AgBSe2 [I-42d] by the Wannier-Mott model (on r2SCAN's masses and permittivity) (remark: by the Wannier-Mott model) -> calculated exciton binding energy included in the optical gap 0.04 eV
molybdenum iridium silicide MoIrSi [Pnma], (111) surface plane by r²SCAN -> workfunction 4.54 eV
CaNi4B [P6/mmm] by GGA-PBEsol -> formation energy per atom -0.32 eV atom⁻¹
ZnAl2Se2S2 [C2], (10-1) surface plane by r²SCAN -> specific surface energy 0.62 J/m^2
CoSb2O3Br2 [P-1] by r2SCAN+U+rVV10 -> average volume per atom 20.3 A^3/atom
intermetallic ZrVFe [Amm2] by r²SCAN -> D_calc 6.97 g/cm3, signed distance to the hull of all other phases (positive above) 11 meV atom⁻¹, cohesive energy 5.10 eV atom⁻¹, Fermi-level density of states 0.76 per eV per atom
lithium gadolinium zinc germanide LiGdZn2Ge2 [P63/mmc] by r²SCAN -> D_calc 6.82 g/cm3, signed distance to the hull of all other phases (positive above) 19 meV atom⁻¹, cohesive energy 3.22 eV atom⁻¹, Fermi-level density of states 0.20 per eV per atom
erbium silver telluride ErAgTe2 [P-421m] by HSE06+D3 -> average volume per atom 27.2 A^3/atom